Computed values

When ordered Hg₀.₂Zn₀.₈Te (I4̄m2) (at 4 GPa) is calculated with Stillinger-Weber (force field) (remark: without LO-TO splitting), the top zone-centre optical mode is 293 1/cm.

We ran DFT (r2SCAN) on AlAsGa₂P₂ (I4̄m2) (at 4 GPa) (remark: without LO-TO splitting) and found that its top zone-centre optical mode is 459 1/cm.

We ran DFT-PBEsol on GaGeO₃ (P3̄1m) (remark: without LO-TO splitting) and found that its top zone-centre optical mode is 765 1/cm.

We ran DFT (r2SCAN) on K2Li4BiSb (Pmm2) (remark: without LO-TO splitting) and found that its top zone-centre optical mode is 392 1/cm.

When ordered Sr₂Cd₀.₅Hg₀.₅As₂ (Cm) is calculated with DFT (r2SCAN) (remark: without LO-TO splitting), the top zone-centre optical mode is 178 1/cm.

When GePb₃Sn₂ (P3m1) is calculated with DFT (r2SCAN) (remark: without LO-TO splitting), the top zone-centre optical mode is 193 1/cm.

We ran DFT (r2SCAN) on HfMgO₅Si (Cc) (remark: without LO-TO splitting) and found that its top zone-centre optical mode is 997 1/cm.

We ran DFT (r2SCAN) on HfZrNi4B4 (Cmmm) (+2.4% shear strain between [001] and [010]) (remark: without LO-TO splitting) and found that its top zone-centre optical mode is 694 1/cm.

We ran rVV10 on TiGeS2Se2 (P-3m1) (remark: without LO-TO splitting) and found that its top zone-centre optical mode is 333 1/cm.

When FeMnO3 (R-3) is calculated with hybrid DFT (HSE06) (remark: doubtful: the run may have ended in a false, metastable or unconverged electronic or spin state; without LO-TO splitting), the top zone-centre optical mode is 834 1/cm.

When ordered Cd₁.₅Hg₀.₅MnTe₃ (P3m1) (on the lattice of Cd3HgZn2Te6) is calculated with DFT (r2SCAN) (remark: without LO-TO splitting), the top zone-centre optical mode is 206 1/cm.

When GeSbTe3 (R-3) is calculated with r2SCAN+D3(BJ) (remark: without LO-TO splitting), the top zone-centre optical mode is 294 1/cm.